Calculated properties

V4NiPt5 [P4/mmm, tetragonal]; r2SCAN; net spin moment: 0.08 μB per atom
Rb3PrAc2S6 [C2/m, monoclinic]; r2SCAN+rVV10; E_f: -2.16 eV atom⁻¹
Ti2O(AsO4)2·H2O [C2, monoclinic]; r2SCAN + spin-orbit coupling; VB spin splitting: 0.00 meV; CB spin splitting: 22 meV
La2NiGa7 [P4mm, tetragonal]; r2SCAN; width of the energy range where the principal components of Re ε differ in sign: 0.00 eV; average interband contribution to Im(ε) in the 800–2500 nm range: 53
Cu6Si [R-3m, rhombohedral]; r2SCAN; width of the energy range where the principal components of Re ε differ in sign: 0.00 eV; average interband contribution to Im(ε) in the 800–2500 nm range: 16
Sr4SbSe2 [Cmcm, orthorhombic]; r2SCAN+rVV10; mean Bader atomic volume of strontium: 22.4 Å3; mean Bader atomic volume of antimony: 61.1 Å3; mean Bader atomic volume of selenium: 42.5 Å3
FeAs2O4 [P4_2/mbc, tetragonal]; HSE06; calculated direct gap Eg^dir: 2.83 eV
Tl3AgMn2Br9 [P-3m1]; r2SCAN+U+rVV10; net spin moment: 0.60 μB per atom
ordered YIn0.5Ga0.5 [P4/mmm, tetragonal]; r2SCAN; real part of the dielectric constant at a wavelength of 633 nm: 0.46; absorptive part ε2 of the complex permittivity for 633 nm light: 21
CaSn3S4 [Pm, monoclinic]; r2SCAN+rVV10; Vzz at the Ca nucleus: -1.02 ×10²¹ V/m²; ηQ(Ca): 0.26; absolute value of eQV_zz/h at the calcium nucleus: 1.01 MHz; highest Ca NQR frequency: 0.215 MHz
CoNi [C2/m, monoclinic]; r2SCAN; Vzz at the Co nucleus: 1.02 ×10²¹ V/m²; ηQ(Co): 0.45; absolute value of eQV_zz/h at the cobalt nucleus: 10.4 MHz; highest Co NQR frequency: 2.18 MHz; Vzz at the Ni nucleus: 0.46 ×10²¹ V/m²; ηQ(Ni): 1
Y8RhPd2 [C2/m, monoclinic]; r2SCAN; net spin moment: 0.04 μB per atom
Am4O3Br4 [Pmm2, orthorhombic]; r2SCAN+rVV10; V/N: 22.3 Å³/atom
LiIn2S3I [Cm]; r2SCAN+rVV10; V/N: 26.8 Å³/atom
C13H9FN4O4 [P-1, triclinic]; r2SCAN+rVV10; electron effective mass m*: 8.50 m₀
C7H6AgF3N4O3S [P21]; r2SCAN+rVV10; energy separation ΔE to the next valence band: 0.00 eV